Calculated properties

* InGaAl2Se6 (R3): MACE-MPA-0 (machine-learned potential) lowest optical phonon at the zone centre (negative if imaginary) 38.11 cm⁻¹
* InAl2PAs2 (Imm2), on the lattice of GaAl2PAs2: PBE lowest optical phonon at the zone centre (negative if imaginary) 69.38 cm⁻¹
* GeSiO4 (Cmmm), applied [001]–[100] shear of +3.38%: PBE lowest optical phonon at the zone centre (negative if imaginary) 177.7 cm⁻¹
* CdI2-type HfSe2, applied [11-20]–[0001] shear of +2.25%: optB88-vdW lowest optical phonon at the zone centre (negative if imaginary) 95.66 cm⁻¹
* Cd3Se2Te (Cmc21), under uniaxial strain of -2.4% in the [100] direction: bond-order (force field) lowest optical phonon at the zone centre (negative if imaginary) 54.76 cm⁻¹
* HgCdSe2 (P3m1), +4.5% shear strain between [1-100] and [0001]: PET-OMAD-S+D3(BJ) (machine-learned potential) lowest optical phonon at the zone centre (negative if imaginary) 18.92 cm⁻¹
* beta-PbO2: PBEsol lowest optical phonon at the zone centre (negative if imaginary) 16.16 cm⁻¹
* Fe3Co2Pt (P4/mmm): MACE-MPA-0 (machine-learned potential) lowest optical phonon at the zone centre (negative if imaginary) 85.47 cm⁻¹
* TlGaP2 (R3m): PBE+D4 lowest optical phonon at the zone centre (negative if imaginary) 45.86 cm⁻¹
* tetradymite-type Sb2SeTe2 (R-3m), (0001) plane strained biaxially by +2%, remaining dimensions unchanged: SevenNet-l3i5+D3(BJ) (machine-learned potential) lowest optical phonon at the zone centre (negative if imaginary) 39.96 cm⁻¹
* GaNbC2 (P63mc), +3% equibiaxial strain in (11-20): MACE-MPA-0 (machine-learned potential) (remark: doubtful: it relaxed to a cell whose proportions differ from the given one's by over 8%) lowest optical phonon at the zone centre (negative if imaginary) 80.84 cm⁻¹
* SbGaAlP3 (Imm2): MACE-MPA-0 (machine-learned potential) lowest optical phonon at the zone centre (negative if imaginary) 45.67 cm⁻¹